Simulation summary

clean W(110), MoOCl4 adsorbed on a full inhibitor layer of (dimethylamino)trimethylsilane (bound by SiMe3(NMe2) → SiC5H14N* + ½ H2; 2.0 per nm²), 1.48 nm² periodic slab model
functional: transition-state theory on rev-vdW-DF2//r2SCAN+rVV10
remark: not checked against measurements; the inhibitors move aside, over an unknown barrier; with estimated vibrations
Arrhenius activation energy of molecular desorption (400 °C): 3.91 eV
log10 of the rate constant of molecular desorption in s⁻¹ (250 °C): -19.8
log10 of the rate constant of molecular desorption in s⁻¹ (400 °C): -11.3
log10 of the rate constant of molecular desorption in s⁻¹ (550 °C): -6.0

Ge–O bond scission by HF in water for GeH(GeH3)2–OH (a cluster model of Ge), microsolvated by 3 extra waters, 1 mol/L etchant, direct reaction without forming an adduct, not the most favorable path found
functional: ωB97M-V/SMD//B3LYP-D4
remark: this method missed its lab check
Gibbs energy barrier at 25 °C (largest rise from the reactants or any minimum reached first): 67.6 kJ/mol

a-InGaZnO4 model prepared by cooling at 270 K/ps, O atom (of a hydroxyl; neighbours Ga at 2.02 Å (which has 5 O), Zn at 2.07 Å (5 O), In at 2.23 Å (5 O); H at 0.974 Å; 0.97 Å from the defect) at interstitial H (charge +1; as a hydroxyl; nearest metals Zn at 2.6 Å, Ga at 2.7 Å, In at 2.7 Å, Zn at 2.7 Å and Zn at 2.8 Å), broadened by 1 eV, energy scale aligned to the experimental peak of ZnO
functional: r2SCAN with a full core hole
remark: such values missed their lab check; a learned potential made the glass
onset of the O K-edge absorption (where the cross-section reaches 0.25 Mb): 533.86 eV
centroid of the O K-edge absorption (over 528 to 548 eV): 539.65 eV
peak energy of the O K-edge absorption (1st of 3 peaks): 537.6 eV
peak energy of the O K-edge absorption (2nd of 3 peaks): 539.8 eV
peak energy of the O K-edge absorption (3rd of 3 peaks): 546.9 eV

the product complex of the gas-phase ligand exchange WCl5 + AlI3 → WCl4I + AlClI2, doublet
functional: ωB97M-V//ωB97X-D3(BJ)
remark: not checked against measurements; strong spin-orbit coupling is left out
enthalpy at 298 K relative to the separated reactants: -113.2 kJ/mol

amorphous 2:1:1 indium-gallium-zinc oxide, O atom (bonded to 2 In and 1 Ga; 3.44 Å from the defect) at an O vacancy holding one H (charge +1; as H on metal; the missing O was bonded to 3 In and 1 Ga; nearest metals In at 2.0 Å, Ga at 2.0 Å, In at 2.7 Å, In at 3.3 Å and Ga at 3.6 Å)
functional: HSE06 on r2SCAN geometries
remark: such values missed their lab check; a learned potential made the glass
quadrupole coupling C_Q of ¹⁷O: 4.97 MHz

N2 adsorbed on the clean Si-Co-Si-terminated CoSi2(111) surface, intact molecule, surface coverage 0.91 nm^-2
functional: rev-vdW-DF2
shortest bond from adsorbate N to surface Co: 1.81 Å

dissociative electron attachment to gas-phase WO(OH) forming OH⁻ and WO
functional: ωB97M-V//ωB97X-D3(BJ)
remark: not checked against measurements; a ground state's spin is unsure
thermochemical threshold energy at 0 K: 3.07 eV

Cu_4/Si(100)-(2×1) with each dimer capped by one NH2 and one H, all NH2 groups lying along one side of the row, lowest-lying isomer found, unreacted with the support
functional: r2SCAN+rVV10
remark: this method missed its lab check; an atom lies within the surface; rests on an intact structure that is metastable against reacting with the surface
energy per atom relative to the bulk metal: 1.23 eV
binding energy per atom against free atoms (positive if bound): 2.91 eV
energy to split into adsorbed clusters of 2 and 2 atoms: 0.88 eV

amorphous HfO2 with 6.7 OH per nm², inhibitor layer of hexamethyldisilazane (bound by SiMe3(NHSiMe3) + H* → SiC3H9* + SiC3H11N), 1.19 nm² cell
functional: r2SCAN+rVV10
remark: this method missed its lab check on layers' densities and losses; one patch of a glass that a learned potential made; this layer may not form
reaction energy per added molecule (from 0 to 0.8 per nm²): -0.84 eV
reaction energy per added molecule (from 0.8 to 1.7 per nm²): -0.86 eV
reaction energy per added molecule (from 1.7 to 2.5 per nm²): -0.55 eV
reaction energy per added molecule (from 2.5 to 3.3 per nm²): -0.28 eV

alpha-quartz SiO2 in P3221, Ga on Si's site next to interstitial H, net spin 1 μB at charge -1 and 0 μB at charge -2, in a metastable form at charge -2
functional: DD-r2SCAN
remark: it has rearranged away from the named sites; one charge is never the lowest (negative U); the pair isn't bound at some charges
transition level above valence band (-1/-2): 8.66 eV
transition level below conduction band (-1/-2): 1.92 eV

Al/Ni-terminated NiAl(110) with one Ni atom 0.2 Å below the surface replaced by Sb, Sb moves off-site on relaxation
functional: rev-vdW-DF2
height of Sb above the clean surface's top atoms: 1.41 Å
displacement of Sb from the lattice site: 1.61 Å
distance from Sb to the nearest Al: 2.88 Å
distance from Sb to the nearest Ni: 3.09 Å
Bader charge of Sb: -0.65 e
largest displacement of a host atom: 0.11 Å

Ti(CH3)(NH2)Cl3* → Ti(NH2)Cl3* + CH3* on N/Ti-terminated TiN(100)
functional: rev-vdW-DF2
Ti-C distance in the transition state (breaking bond): 3.62 Å
magnitude of the transition state's imaginary frequency (rigid slab): 53 cm-1
net Bader charge on the adsorbate in the transition state: -1.11 e
zero-point correction to the forward barrier: 0.00 eV